1. zinc-blende InSb (F-43m), B on Sb's site, in the growth that favours it most, with chemical potentials relative to the elements of 0 eV for B and -0.41 eV for Sb: r2SCAN+rVV10 with HSE06 band edges + a hydrogenic model with r2SCAN's band mass (remark: an unsure finite-size correction; not checked against measurements) formation energy in the 0 charge state with the Fermi level at the valence band maximum 2.84 eV, formation energy in the -1 charge state with the Fermi level at the valence band maximum 2.85 eV
2. zinc-blende ZnTe, Si interstitial, in the growth that favours it most, with chemical potentials relative to the elements of 0 eV for Si: r2SCAN+rVV10 with HSE06 band edges (remark: a lower state may be missing; an unsure finite-size correction; not checked against measurements) formation energy in the +4 charge state with the Fermi level at the valence band maximum 2.20 eV, formation energy in the +3 charge state with the Fermi level at the valence band maximum 2.35 eV
3. c-boron arsenide, Li interstitial, in the growth that favours it most, with chemical potentials relative to the elements of -1.27 eV for Li: r2SCAN with HSE06 band edges + a hydrogenic model with r2SCAN's band mass (remark: a lower state may be missing; not checked against measurements) formation energy in the 0 charge state with the Fermi level at the valence band maximum 3.14 eV
4. alpha-aluminium oxide (R-3c), Co-for-Al substitution, in the growth that favours it most, with chemical potentials relative to the elements of -1.77 eV for Co and -6.62 eV for Al: r2SCAN with HSE06 band edges (remark: not checked against measurements) formation energy in the +2 charge state with the Fermi level at the valence band maximum -1.73 eV, formation energy in the +1 charge state with the Fermi level at the valence band maximum -1.27 eV, formation energy in the 0 charge state with the Fermi level at the valence band maximum 0.34 eV, formation energy in the -1 charge state with the Fermi level at the valence band maximum 4.32 eV, formation energy in the -2 charge state with the Fermi level at the valence band maximum 11.09 eV, defect formation energy E^f for a mid-gap Fermi level 0.27 eV
5. 4H-silicon carbide, Pb-for-C substitution, on the 2b site with 4 Si neighbours at a mean 1.88 Å, in the growth that favours it most, with chemical potentials relative to the elements of 0 eV for Pb and -0.59 eV for C: r2SCAN with HSE06 band edges (remark: not converged with the cell's size; the defect may not keep this charge in a larger cell; not checked against measurements) formation energy in the -1 charge state with the Fermi level at the valence band maximum 12.72 eV, formation energy in the -2 charge state with the Fermi level at the valence band maximum 16.46 eV
6. B1 magnesia, Sb-for-Mg substitution, in the growth that favours it most, with chemical potentials relative to the elements of 0 eV for Sb and -3.47 eV for Mg: r2SCAN with HSE06 band edges (remark: not checked against measurements) formation energy in the +1 charge state with the Fermi level at the valence band maximum 0.29 eV, formation energy in the 0 charge state with the Fermi level at the valence band maximum 6.28 eV, formation energy in the -1 charge state with the Fermi level at the valence band maximum 12.44 eV, defect formation energy E^f for a mid-gap Fermi level 3.56 eV
7. orthorhombic disilicon dinitride oxide (Cmc2_1), Au-for-Si substitution, with the pure elements as reservoirs: HSE06 (remark: not checked against measurements) formation energy in the -3 charge state with the Fermi level at the valence band maximum 20.70 eV
8. cubic diamond (carbon), W at a substitutional site, with the pure elements as reservoirs: HSE06 (remark: not converged with the cell's size; a hybrid suits this metal reservoir poorly; not checked against measurements) formation energy in the -1 charge state with the Fermi level at the valence band maximum 17.82 eV
9. beta-gallia, Hf-for-Ga substitution, on the 4i site with 6 O neighbours at a mean 2.00 Å, in the growth that favours it most, with chemical potentials relative to the elements of -4.68 eV for Hf and -0.17 eV for Ga: r2SCAN with HSE06 band edges + a hydrogenic model with r2SCAN's band mass (remark: not checked against measurements) formation energy in the 0 charge state with the Fermi level at the valence band maximum 1.47 eV
10. B-tantalum(V) oxide, Ag-for-Ta substitution, with the pure elements as reservoirs: HSE06 (remark: not converged with the cell's size; a hybrid suits this metal reservoir poorly; not checked against measurements) formation energy in the +4 charge state with the Fermi level at the valence band maximum 9.32 eV
11. Pb2ZrTiO6 (R3m), F on O's site, on the 9b site with 1 Ti + 1 Zr neighbours at a mean 2.05 Å, in the growth that favours it most, with chemical potentials relative to the elements of -3.87 eV for F and -2.49 eV for O: r2SCAN with HSE06 band edges (remark: not converged with the cell's size; not checked against measurements) formation energy in the +1 charge state with the Fermi level at the valence band maximum -1.96 eV, defect formation energy E^f for a mid-gap Fermi level -0.02 eV
12. zinc-blende AlAs (F-43m), Ti on Al's site, in the growth that favours it most, with chemical potentials relative to the elements of -2.13 eV for Ti and -1.25 eV for Al: r2SCAN with HSE06 band edges (remark: not checked against measurements) formation energy in the +1 charge state with the Fermi level at the valence band maximum 0.68 eV, formation energy in the 0 charge state with the Fermi level at the valence band maximum 1.69 eV, formation energy in the -1 charge state with the Fermi level at the valence band maximum 3.50 eV, defect formation energy E^f for a mid-gap Fermi level 1.69 eV
13. monoclinic ScAl7N8 (Cm), Be-for-Al substitution, an ordered alloy, on the 2a site with 4 N neighbours at a mean 1.91 Å, in the growth that favours it most, with chemical potentials relative to the elements of -1.33 eV for Be and -2.23 eV for Al: r2SCAN with HSE06 band edges + a polaron self-interaction correction (remark: the host itself is unstable; the chemical potentials are unsure; not checked against measurements) formation energy in the 0 charge state with the Fermi level at the valence band maximum 2.21 eV
14. cubic indium sesquioxide, B-for-In substitution, on the 24d site with 6 O neighbours at a mean 2.19 Å, in the growth that favours it most, with chemical potentials relative to the elements of -2.19 eV for B and -0.02 eV for In: r2SCAN with HSE06 band edges (remark: an unsure finite-size correction; not checked against measurements) formation energy in the +4 charge state with the Fermi level at the valence band maximum -0.07 eV
15. cuprite dicopper oxide, Li-for-Cu substitution, in the growth that favours it most, with chemical potentials relative to the elements of -2.42 eV for Li and 0 eV for Cu: r2SCAN with HSE06 band edges (remark: not checked against measurements) formation energy in the 0 charge state with the Fermi level at the valence band maximum 0.32 eV, defect formation energy E^f for a mid-gap Fermi level 0.32 eV
16. triclinic Ge4Se3S (P-1), F-for-S substitution, an ordered alloy, in the growth that favours it most, with chemical potentials relative to the elements of -3.34 eV for F and -0.6 eV for S: r2SCAN+rVV10 with HSE06 band edges (remark: not checked against measurements) formation energy in the +1 charge state with the Fermi level at the valence band maximum 0.68 eV, formation energy in the 0 charge state with the Fermi level at the valence band maximum 1.83 eV, formation energy in the -1 charge state with the Fermi level at the valence band maximum 2.54 eV, defect formation energy E^f for a mid-gap Fermi level 1.41 eV